DFT results

tetragonal RbNaCdSe2 (rubidium sodium cadmium selenide) (I-4m2, tetragonal) by PET-OMat-S (machine-learned potential) -> shear modulus (Hill average) 7.06 GPa, Young's modulus (Hill average) 18.73 GPa, elastic constant C11 44.10 GPa, elastic constant C12 8.21 GPa, elastic constant C13 7.29 GPa, elastic constant C33 30.60 GPa
trigonal TaWMo4 intermetallic (P-3m1, trigonal) by PBEsol -> formation energy -0.1 eV/atom
monoclinic Ba2AgAuO4 (barium silver gold oxide) (C2/m, monoclinic) by HSE06 -> lowest optical phonon at the zone centre (negative if imaginary) 45.93 cm⁻¹
tetragonal Pd3PtSi2 (palladium platinum silicide) (I-42d, tetragonal) by MACE-MPA-0 (machine-learned potential) -> formation energy -0.7 eV/atom
tetragonal LaLu2Zn intermetallic (P4mm, tetragonal) by PBEsol -> lowest optical phonon at the zone centre (negative if imaginary) 72.51 cm⁻¹, resistivity from phonons at 300 K (in the basal plane) 47.44 μΩ cm, resistivity from phonons at 300 K (along c) 102.2 μΩ cm, electron-phonon coupling constant λ 0.511, electrons' mean free path at 300 K 2.982 nm
tetragonal LaTiO (lanthanum titanium oxide) (P4/nmm, tetragonal) by HSE06 -> net magnetic moment 0.4 μB/atom
tetragonal Ba2CuF2O2 (I4/mmm, tetragonal), shear strain of +3.6% between the [110] and [001] directions by HSE06 -> lowest optical phonon at the zone centre (negative if imaginary) 81.48 cm⁻¹
tetragonal CsNaO (cesium sodium oxide) (P4/nmm, tetragonal) by TM (remark: doubtful: it relaxed to a cell whose proportions differ from the given one's by over 8%) -> hole mass (harmonic mean over directions) 1.492 m_e
CsCdGaCl6 (P312), on the lattice of CsPbGaCl6 by r2SCAN -> lowest optical phonon at the zone centre (negative if imaginary) 38.84 cm⁻¹, mean electronic relative permittivity 2.574, long-wavelength refractive index (mean over directions) 1.604, birefringence (extraordinary less ordinary index) -0.126
orthorhombic CN3Zr4 (Cmmm, orthorhombic) by r2SCAN -> bulk modulus 255 GPa
rhombohedral F6GeHg (R-3, rhombohedral) by PBEsol -> calculated smallest direct gap 2.779 eV
PtBiTe (Pmn21), +2.4% uniaxial strain along [001] by HSE06 -> lowest optical phonon at the zone centre (negative if imaginary) 54.45 cm⁻¹
PbSn2Te3 (P-3m1) by r2SCAN (remark: without LO-TO splitting) -> highest zone-center phonon frequency 131 cm-1
monoclinic Na2TlInBr4 (sodium thallium indium bromide) (P2/m, monoclinic), +1.5% uniaxial deformation along [100] by PBEsol -> energy relative to the unstrained cell 0.322 meV/atom, uniaxial stress, positive in tension 0.229 GPa
monoclinic Ag3BrF4Na2 (Cm, monoclinic) by PET-MAD-S 1.6 (machine-learned potential) -> formation energy -1.7 eV/atom
tetragonal PbSSeSn2Te (I4mm, tetragonal) by HSE06 -> energy of mixing from Pb3SSeTe and Sn3SSeTe in the I4mm structure -9.376 meV/atom